Ta6Mo (R-3m, No. 166), W at the Ta position (next to 3 Mo and 11 Ta), site fraction 1/24 | r2SCAN+SOC | density of electronic states g(E) within roughly 0.4 eV on either side of the Fermi level: 1.094 states/eV per atom
LaScZn8Ga4 (C2/m) | SOGGA (remark: doubtful: it includes the strain energy of another functional's geometry) | formation energy per atom: -0.27 eV per atom
FePt2Ni (I-4m2), (100) surface, 9.3 Å film | PET-OMat-S (machine-learned potential) | E_surf: 2.11 J m⁻²
CoNi5 (P-6m2), (11-20) surface, 3.7 Å film | PBEsol+DMFT | maximum long-time d-shell magnetic moment in the paramagnetic phase: 1.687 Bohr magnetons | highest instantaneous on-site magnetic moment of the d electrons: 1.910 Bohr magnetons
A7 elemental antimony, Fe on a lattice site, site fraction 1/32 | PBEsol | substitution energy E_sub: 1.70 eV
Ba2VS4 (P21/m) | r2SCAN+D3(BJ)-ATM | density of electronic states g(E) within roughly 0.4 eV on either side of the Fermi level: 0.269 states/eV per atom | degree of spin polarisation around E_F: 99.36 % | maximum local spin moment: 0.910 Bohr magnetons
Ti2TaMn3 (P4/mmm, No. 123), (110) surface plane, film 4.2 angstroms in thickness | SevenNet-0 (machine-learned potential) | E_surf: 2.44 J m⁻²
PdCo7Si2Ge2 (Pm, No. 6), neutral vacant Co site (site 7 of 7), 24-atom supercell | PBEsol | density of electronic states g(E) within roughly 0.4 eV on either side of the Fermi level: 0.966 states/eV per atom | degree of spin polarisation around E_F: -15.17 % | net spin magnetisation per cell: 4.022 Bohr magnetons | maximum local spin moment: 0.850 Bohr magnetons